Computed values

Within HSEsol, NiAg$_{2}$Cu$_{4}$(11$\bar{2}$0) (space group R3m) (6.6 Å thin film) (remark: doubtful: it includes the strain energy of another functional's geometry) is found to have a surface energy of 1.10 J/m2. La$_{3}$CoAl$_{3}$Sn$_{2}$(10$\bar{1}$0) (space group P$\bar{6}$2m) (12.8 Å thin film) was studied in GGA-PBEsol, where its surface energy equals 0.95 J/m2. Within WC, Cu$_{2}$Al(001) (space group I4$_{1}$/amd) (22.2 Å thin film) (remark: doubtful: it includes the strain energy of another functional's geometry) is found to have a surface energy of 1.60 J/m2. Within GGA-PBEsol, Ga$_{4}$NP$_{3}$(11$\bar{2}$0) (space group P3m1) (3.7 Å thin film) is found to have a surface energy of 0.45 J/m2. Heusler ScPd$_{2}$Sn(110) (space group Fm$\bar{3}$m) (11.5 Å thin film) was studied in optB88-vdW (remark: doubtful: it includes the strain energy of another functional's geometry), where its surface energy equals 1.22 J/m2. ZrTiN(001) (space group C2/m) (9.9 Å thin film) was studied in r2SCAN meta-GGA, where its surface energy equals 1.84 J/m2. Within r2SCAN meta-GGA, Cu$_{3}$Al$_{5}$(100) (space group C2/m) (13.9 Å thin film) is found to have a surface energy of 1.18 J/m2. W$_{6}$Ag(10$\bar{1}$0) (space group R$\bar{3}$) (3.4 Å thin film) was studied in PET-OMat-S (machine-learned potential), where its surface energy equals 2.41 J/m2. Within MACE-MPA-0 (machine-learned potential), K$_{2}$Na$_{2}$ThO$_{4}$(001) (space group C2/m) (21.3 Å thin film) is found to have a surface energy of 0.21 J/m2. Within DFT-LDA, ordered Cd$_{0.5}$Zn$_{0.5}$S(110) (space group Pmc2$_{1}$) (3.4 Å thin film) (remark: doubtful: it includes the strain energy of another functional's geometry) is found to have a surface energy of 0.49 J/m2. Within r2SCAN meta-GGA, Y$_{3}$CuO$_{6}$(110) (space group P$\bar{1}$) (5.8 Å thin film) is found to have a surface energy of 1.00 J/m2. Within HSE12s, Mg$_{2}$LaY$_{2}$(001) (space group Cmcm) (8.2 Å thin film) (remark: doubtful: it includes the strain energy of another functional's geometry) is found to have a surface energy of 0.91 J/m2. Within HSE06 hybrid DFT, Au$_{2}$Ga$_{5}$(001) (space group C2/c) (4.9 Å thin film) (remark: doubtful: it includes the strain energy of another functional's geometry) is found to have a surface energy of 0.56 J/m2. Within r2SCAN meta-GGA, CaSnO$_{3}$(10$\bar{1}$1) (space group R$\bar{3}$) (9.1 Å thin film) is found to have a surface energy of 1.45 J/m2. Within HSE06 hybrid DFT, SrAu$_{3}$(11$\bar{2}$0) (space group R$\bar{3}$m) (11.7 Å thin film) (remark: doubtful: it includes the strain energy of another functional's geometry) is found to have a surface energy of 0.72 J/m2. Within GGA-PBEsol, Ti$_{4}$C$_{2}$SbP(11$\bar{2}$0) (space group P$\bar{6}$m2) (6.3 Å thin film) is found to have a surface energy of 2.23 J/m2. The (10-10) surface of Ti2ZnAl3 (space group P63/mmc) (4.4 Å film) was studied in BEEF-vdW (remark: doubtful: it includes the strain energy of another functional's geometry), where its surface energy equals 1.70 J/m2. Within HSE06 hybrid DFT, Ti$_{2}$Ru$_{4}$PtAl$_{3}$(11$\bar{2}$0) (space group R3m) (6.4 Å thin film) (remark: doubtful: it includes the strain energy of another functional's geometry) is found to have a surface energy of 2.71 J/m2. Within GGA-PBEsol, the (0001) surface of TaRh3 (space group P63/mmc) (19.9 Å film) is found to have a surface energy of 2.75 J/m2. The (100) surface of KTlCu2Cl4 (space group I222) (11.0 Å film) was studied in WC (remark: doubtful: it includes the strain energy of another functional's geometry), where its surface energy equals 0.18 J/m2. Within GGA-PBEsol, In$_{3}$Ga$_{2}$AsSb$_{4}$(010) (space group Cm) (8.9 Å thin film) is found to have a surface energy of 0.48 J/m2. The (110) surface of Ba2SeTe (space group P4/mmm) (16.9 Å film) was studied in r2SCAN meta-GGA, where its surface energy equals 0.29 J/m2. The (010) surface of Co5Pt6Cu (space group Cmmm) (5.7 Å film) was studied in EAM (force field), where its surface energy equals 2.59 J/m2. Within SG4, MgY$_{2}$(001) (space group Cmcm) (10.8 Å thin film) (remark: doubtful: it includes the strain energy of another functional's geometry) is found to have a surface energy of 1.07 J/m2.